DFT results

ligand substitution in aqueous medium ([Sb(OH)3] + C10H16N2O8 ⇄ [Sb(C10H13N2O8)] + 3 H2O), ligand, in any protonation state: ethylenediaminetetraacetate by PBE0-D3(BJ)/SMD//B3LYP-D4 with no outer waters (remark: not checked against measurements, and ωB97M-V/SMD's mean absolute error on binding constants is 9.3 log units) → common logarithm of the reaction equilibrium constant at 25 °C 14.5